Computed values

SrAgAl (Imm2) by DFT-r2SCAN => magnetic moment per atom 0.00 μ_B/atom
InRuCa2 (R-3m, rhombohedral) by DFT-r2SCAN => magnetic moment per atom 0.00 μ_B/atom
MgSnSe (P4/nmm) by r2SCAN+rVV10 => magnetic moment per atom 0.00 μ_B/atom
ordered In0.5Al0.5Bi (I-42d, tetragonal) by r2SCAN+rVV10 => magnetic moment per atom 0.00 μ_B/atom
Mn4CsNCl6 (F-43m, cubic) by r2SCAN+U+rVV10 => magnetic moment per atom 0.00 μ_B/atom
Cs3Ag2AuBi2 (C2/m) by HSEsol => magnetic moment per atom 0.00 μ_B/atom
Zn3AlSb3 (P-6m2) by r2SCAN+rVV10 => magnetic moment per atom 0.00 μ_B/atom
ThSr2S4 (I-42d, tetragonal) by r2SCAN+rVV10 => magnetic moment per atom 0.00 μ_B/atom
SnZrMgO4 (Pc, monoclinic) by r2SCAN+rVV10 => magnetic moment per atom 0.00 μ_B/atom
Ba2NiRuTe6 (P-6m2) by DFT-r2SCAN => magnetic moment per atom 0.00 μ_B/atom
CuBiP2Se6 (R-3, rhombohedral) by r2SCAN+rVV10 => magnetic moment per atom 0.00 μ_B/atom
WTaAlO7 (P1, triclinic) by r2SCAN+rVV10 => magnetic moment per atom 0.00 μ_B/atom